crystal; space group; functional; calculated bandgap [eV]; measured
FeNa2O4; Cmcm; r2SCANh; 2.77; -
Ge2As2Te5; P-3m1; HSE; 0.51; -
Sr2LaCl7; P21/m; HSE; 6.11; -
TaKB2O6; Pmn21; HSE; 5.27; -
BiCaO2Cl; I4mm; HSE06+D3; 3.40; -
Zr3LuTlS8; Cm; HSE; 1.94; -
ZnCu2SiTe4; Pc; r²SCAN; 0.84; ZnCu2SiTe4 (stannite, I-42m): band gap = 1.47 eV (300 K, direct)
K2SbCl6; P-1; HSE; 0.73; -
Pd2LaKO4; P4/mmm; HSE; 0.90; -
YHfNbO6; P-1; HSE; 5.10; -
Ca5Sb2Te3Cl10; P-3m1; HSE; 1.13; -
3R-MoS2; R3m; HSE; 1.43; -
Ru3Pa2Si; R-3m; r²SCAN; 0.00; -
La3As2O7Br; P42/mnm; DD-r2SCANH with spin-orbit coupling; 5.34; -
Sr2SiO3Br2; I4/m; DD-r2SCANH with spin-orbit coupling; 7.29; -
LiAuS; Cmme; HSE06+D3; 1.90; -
MgZnGe2P4; I-4; HSEsol; 1.95; -
ScMnO3; R-3; r2SCAN+U; 0.33; -
TiLiKS3; C2/c; HSE; 2.04; -
HgAg3KS3; P-6c2; HSE; 1.50; -
TlAlF4; Cmcm; r²SCAN; 4.54; -
CrCs2Se2; Ibam; r²SCAN; 0.76; -
NaK2Cs3Sb2; Pmc21; GGA-PBE; 0.29; -
Cs3PS3; R3m; HSE; 3.36; -
Be2As2O7; Cmmm; HSE; 3.38; -
CoO; P63/mmc; r2SCAN+U; 2.59; -
AuKF4; I4/mcm; G0W0 with spin-orbit coupling; 6.82; -
half-Heusler VRuSb; F-43m; HSE; 1.17; -
KGe3AsS5; P1; HSE; 2.31; -
SnCuF6; P-1; r²SCAN; 1.00; -
RuCs2H6Te; Imm2; r²SCAN; 1.35; -
HSBr; P21; r2SCAN+D4; 2.18; -